Simulation summary

| formula | space group | system | theory | remark | result |
|---|---|---|---|---|---|
| MoSi2 | #139 | Sn substituting for Si at the (110) stacking fault, with a shift of 1/4[1-11] | PBEsol on r²SCAN geometries | not checked against measurements | segregation energy at the site closest to the fault plane (negative = bound) 0.140 eV; minimum segregation energy among sites near the fault, negative if attractive -0.013 eV |
| the gas-phase protolysis SiH2I2 + HCOOH → SiHI2OCHO + H2 | - | - | ωB97M-V//ωB97X-D3(BJ) | - | Eckart transmission coefficient for the highest-energy transition state at 100 °C 2.3; Eckart transmission coefficient for the highest-energy transition state at 200 °C 1.6; Eckart transmission coefficient for the highest-energy transition state at 300 °C 1.4; Eckart transmission coefficient for the highest-energy transition state at 400 °C 1.3 |
| amorphous In-Ga-Zn-O (In:Ga:Zn = 2:2:1) | - | In atom (bonded to 5 O; 3.25 Å from the defect) at interstitial H (charge -1; as a hydroxyl; nearest metals Ga at 2.3 Å, In at 2.7 Å, Ga at 2.9 Å, In at 2.9 Å and Ga at 2.9 Å) | LAK on r²SCAN geometries | such values missed their lab check, which had only other elements; a learned potential made the glass; metals trap two of the electrons, and in HSE06 such forms are almost never as stable as charge +1; the sign means little, as η is near 1 | C_Q(¹¹⁵In) 143 MHz |
| the gas-phase dissociative electron attachment e⁻ + GeMeI2 → GeI2⁻ + CH3 | - | - | PBE0-D3(BJ)//ωB97X-D3(BJ) | not checked against measurements | thermodynamic threshold (T = 0 K) -0.43 eV |
| InGaZnO4 | P2/m | N on O's site next to a vacancy of In, Ga and Zn ordered in rows, charge +2, C1 symmetry, local vibrational mode: the highest of 3 | HSE06 at r²SCAN's lattice | its lab check passed, but had no case like this | wave number within the harmonic approximation 1382 cm-1 |
| interstitial H in amorphous In-Ga-Zn oxide (In:Ga:Zn = 5:1:3) | - | mean over sites | r²SCAN + transition-state theory | a learned potential made the glass; not checked against measurements | log10 proton hopping rate [s⁻¹], lowest-Ea jump to a neighboring O, charge +1, 100 °C 4.3; log10 proton hopping rate [s⁻¹], lowest-Ea jump to a neighboring O, charge +1, 250 °C 6.9; log10 proton hopping rate [s⁻¹], lowest-Ea jump to a neighboring O, charge +1, 400 °C 8.2 |
| amorphous InZnO_x (In/Zn = 1/3) | - | O atom (neighbours Zn at 1.88 Å (which has 3 O), Zn at 1.94 Å (3 O), Zn at 1.94 Å (4 O), Zn at 2.07 Å (5 O); 2.75 Å from the defect) at an O vacancy holding one H (charge +1; as H on metal; the missing O was bonded to 2 In and 1 Zn; nearest metals Zn at 1.8 Å, In at 2.1 Å, Zn at 2.7 Å, In at 2.7 Å and Zn at 2.9 Å) | DFT (r2SCAN) | such values missed their lab check; a learned potential made the glass; includes a lasting rearrangement of the glass | ¹⁷O QCC (C_Q) 3.14 MHz; asymmetry parameter of the nuclear quadrupole interaction 0.48 |
| the reaction H2* → 2 H* on Ru(0001) precovered with 2.5 (Cp) per nm² | - | 1.59 nm² cell | optB88-vdW//rev-vdW-DF2 | the same calculation in rev-vdW-DF2 missed its lab check on clean surfaces' barriers; the clean surface's cell may differ in width; the top lies below the separated reactants or products | ETS(covered) − ETS(clean), both relative to the gas phase 0.02 eV |
| a-Al2O3 with a surface OH coverage of 7.2 per nm² | - | trimethylgallium adsorbed on a full inhibitor layer of (dimethylamino)trimethylsilane (bound by SiMe3(NMe2) + H* → SiC3H9* + C2H7N; 2.7 per nm²), 1.11 nm² cell | transition-state theory on HSE06-D3(BJ)//r²SCAN+rVV10 | not checked against measurements; one patch of a glass that a learned potential made; the slab has a lower form; with estimated vibrations | Arrhenius desorption activation energy of the intact molecule at 250 °C 0.56 eV; base-10 logarithm of the rate constant for desorption of the intact molecule in s⁻¹ at 150 °C 9.4; base-10 logarithm of the rate constant for desorption of the intact molecule in s⁻¹ at 250 °C 10.7; base-10 logarithm of the rate constant for desorption of the intact molecule in s⁻¹ at 350 °C 11.6 |
| ferroelectric Pca2_1 Hf0.5Zr0.5O2(001) film sandwiched between Mo(110) electrodes under short-circuit conditions | - | 8 cation planes thick, ordered alloy, bcc Mo strained to fit the film, abrupt single-domain model, polarization counted from cubic fluorite, with 1/2 O removed and 1/2 N added for each outermost cation at its top interface, polarized toward the top interface, at the interface that the polarization points toward | r²SCAN+rVV10 | not checked against measurements | surface density of contacts between the film's Zr and the electrode's Mo 15.1 per nm²; shortest Zr(film)–Mo(electrode) distance 2.72 Å; interatomic distance averaged over Zr(film)···Mo(electrode) contacts 3.18 Å; surface density of contacts between the film's Hf and the electrode's Mo 13.9 per nm²; shortest Hf(film)–Mo(electrode) distance 2.92 Å; interatomic distance averaged over Hf(film)···Mo(electrode) contacts 3.20 Å |
| ordered Ge0.25Si0.75 | #115 | Fe atom occupying a Si lattice site (Fe_Si), an ordered alloy, on the 2g site with 2 Si + 2 Ge neighbours at a mean 2.38 Å | hybrid DFT (HSE06) | a further charge may be stable; this method missed its lab check | upper limit of the stable charge-state range 0.00 e; minimum stable charge state -1 e |
| the reaction Mo(cyclo[C(CH2CH2)CHCHCHCH])(EtCp)* → Mo(EtCp)* + cyclo[C(CH2CH2)CHCHCHCH]* on Mo(110) | - | - | optB88-vdW//rev-vdW-DF2 | the same calculation in rev-vdW-DF2 missed its lab check | intrinsic activation energy of the surface step, from the adsorbed reactant 0.35 eV |
| H/Ge(001)-(2×1) with ε∥ = −3.0% | - | reaction H* + H* → H2(g) (recombinative desorption; both atoms leave one Ge atom) with both atoms from the first of two neighbouring top atoms that aren't dimerised (GeH-H and GeH-H), 2.41 nm² cell | HSE06-D3(BJ)//r²SCAN+rVV10 | not checked against measurements; includes a rearrangement after desorption | ΔE_des of the gaseous product -0.13 eV |
| model SiOCH: methylated a-SiO2, 2.8 Si-CH3 nm⁻², 1.4 OH nm⁻² | - | MoCl5 adsorbed on a full inhibitor layer of bis(dimethylamino)dimethylsilane (bound by SiMe2(NMe2)2 + H* → SiC4H12N* + C2H7N; 0.7 per nm²), 1.45 nm² cell | transition-state theory on HSE06-D3(BJ)//r²SCAN+rVV10 | not checked against measurements; its electronic state is in doubt; one patch of a glass that a learned potential made; the adsorbed precursor is ionized, so this holds only at about one per cell; the slab may have a lower form; with estimated vibrations | Arrhenius desorption activation energy of the intact molecule at 400 °C 0.79 eV; base-10 logarithm of the rate constant for desorption of the intact molecule in s⁻¹ at 250 °C 8.9; base-10 logarithm of the rate constant for desorption of the intact molecule in s⁻¹ at 400 °C 10.7; base-10 logarithm of the rate constant for desorption of the intact molecule in s⁻¹ at 550 °C 11.7 |
| dissociative ionization of gaseous SiF2(OH)2 by electron impact to give SiF2(OH) + OH⁺ + 2 e⁻ | - | - | PBE0-D3(BJ)//ωB97X-D3(BJ) | not checked against measurements | thermodynamic threshold (T = 0 K) 18.63 eV |
| Ce:ZrO2 in the monoclinic P21/c structure at 6.25% cation substitution, the dopants filling consecutive adjacent cation planes normal to the polar phase's c axis | - | stress-free, Zr30Ce2O64 cell | r²SCAN+rVV10 | not checked against measurements | energy relative to the polar o-phase (Pca2_1) -19.1 meV per formula unit |
| LuNi4B | P6/mmm | - | hybrid DFT (HSE06) | not checked against measurements; this method has a lower state, which isn't used | combined area of the spin-up and spin-down Fermi surfaces 18.8 Å⁻²; average carrier speed at the Fermi level 6.22 ×10⁵ m/s; DOS at EF 0.240 states/(eV atom) |
| Mg/Sn co-substituted wurtzite GaN with cation-site fractions of 4.17% Mg and 4.17% Sn | - | stress-free, one quasi-random Ga44Mg2Sn2N48 cell | hybrid DFT (HSE06) | not checked against measurements | lattice constant a 3.204 Å; unit-cell dimension along the c axis 5.201 Å |
| splitting of CH2C(CH)CH2* into CH2CCH2* + CH* on the mixed aluminum/iridium-terminated IrAl(110) surface | - | - | r²SCAN+rVV10//rev-vdW-DF2 | not checked against measurements | reaction energy E_rxn, non-interacting separate adsorbates 0.26 eV |
| gaseous FeI(CO)3⁻ | - | triplet, anion of: tricarbonyliodoiron | ωB97M-V//ωB97X-D3(BJ) | the singlet is spin-contaminated, so the true gap is probably about twice this; a ground state's spin is unsure | singlet–triplet electronic energy gap (ES − ET) 0.52 eV |
| amorphous In-Ga-Zn-O (In:Ga:Zn = 1:1:4) | - | O atom (bonded to 1 In, 1 Ga and 2 Zn; 3.41 Å from the defect) at an O vacancy holding one H (charge +1; as H on metal; the missing O was bonded to 1 In, 1 Ga and 1 Zn; nearest metals In at 1.8 Å, Zn at 2.5 Å, Ga at 2.6 Å, In at 3.2 Å and Zn at 3.4 Å) | DFT (r2SCAN) | not checked against measurements; a learned potential made the glass; without the cell's charged background, about 0.2 eV higher per unit of positive charge; with the core hole its sign may differ | O 1s BE shift (initial state only) vs. mean O BE of the defect-free film 0.24 eV; O 1s binding energy shift in the initial-state approximation, relative to the same atom without the defect 0.16 eV |
| dissociative electron capture by gaseous WOCl2 to give WCl2 + O⁻ | - | - | B2GP-PLYP-D3(BJ)//ωB97X-D3(BJ) | not checked against measurements; a ground state's spin is unsure | thermodynamic threshold (T = 0 K) 6.52 eV |
| the gas-phase dissociative electron attachment e⁻ + ZnMe(CF3) → ZnMe + CF3⁻ | - | - | PBE0-D3(BJ)//ωB97X-D3(BJ) | not checked against measurements | thermodynamic threshold (T = 0 K) 1.53 eV |
| diamond cubic Si | - | S–vacancy complex (S_Si–V_Si), net spin 0 μB at charge 0 and 1 μB at charge -1 | HISS | the spin is unsure | generalised configuration coordinate offset ΔQ between the 0 and -1 charge states 3.70 amu^½ Å; maximum displacement of any atom between the q = 0 and q = -1 geometries 0.39 Å |